DFT results

r2SCAN+rVV10 run on BeFe2Si in P4/mmm finished: cell volume per atom = 9.5 Å³/atom
MS-PBEl run on AgCu2GaTe4 in Fmm2 finished: average DOS within approximately ±0.4 eV of the Fermi level = 0.556 states/eV per atom
MS-PBEl run on Ga4NAs2Sb in R3m, at the lattice parameters of In4NAs2Sb finished: average DOS within approximately ±0.2 eV of the Fermi level = 0.133 states/eV per atom
PBEsol run on TaTi3Bi2P2 in P3m1 finished: second-order elastic constant C33 = 185.6 GPa, second-order elastic constant C44 = 107.5 GPa, ν (Hill average) = 0.256, isotropic aggregate VP = 4.887 km s⁻¹, transverse elastic wave velocity in the polycrystal = 2.799 km s⁻¹, θD from the mean sound velocity = 350.5 K
vdW-DF2 run on C18H12N4 in P-1, +1.5% (001) biaxial strain finished: calculated bandgap energy = 1.67 eV
N12 run on C12H12Cl4CuN2 in P-1 (remark: doubtful: it includes the strain energy of another functional's geometry) finished: ΔEf = -0.20 eV per atom
HISS run on C5H4N2O2 in P21/m, external pressure of 1 GPa (remark: doubtful) finished: hole effective mass (harmonic mean over directions) = 6.572 m_0
r2SCAN-L run on Pd5Bi in Cmme, +1.5% uniaxial strain parallel to [100] finished: calculated bandgap energy = 0.00 eV
vdW-DF-cx run on HfMoW2Si4 in Pmmm finished: average DOS within approximately ±0.2 eV of the Fermi level = 0.595 states/eV per atom
optB88-vdW run on S2As2O9 in P21/c, external pressure of 1 GPa (remark: doubtful) finished: hole effective mass (harmonic mean over directions) = 2.610 m_0
r2SCAN+D3(BJ)-ATM run on Hf5C4N in Immm finished: calculated bandgap energy = 0.00 eV
r2SCAN+D3(BJ) run on C20Cl14N4 in P-1, external pressure of 3 GPa finished: density = 2.368 g/cc, average nearest-neighbor distance ⟨dNN⟩ = 1.488 angstrom, average distance from the Cl site to its first coordination shell = 1.693 angstrom